step in which adsorbed CH3N(C)CH2 and adsorbed O react to give adsorbed CH3N(C)CH and adsorbed OH on W(110); harmonic transition-state theory on rev-vdW-DF2 (remark: this method missed its lab check on barriers); log10 of the forward rate constant in s⁻¹ (200 °C, per site at unit coverages): -1.5; log10 of the forward rate constant in s⁻¹ (300 °C, per site at unit coverages): 1.0; log10 of the forward rate constant in s⁻¹ (400 °C, per site at unit coverages): 2.8; log10 of the backward rate constant in s⁻¹ (300 °C, per site at unit coverages): 7.9
gaseous ReF5, name: rhenium pentafluoride; ωB97X-D3(BJ); shortest Re-F distance (center to ligand): 1.812 Å; longest Re-F distance (center to ligand): 1.896 Å; smallest F-Re-F angle: 90 degrees; largest F-Re-F angle: 180 degrees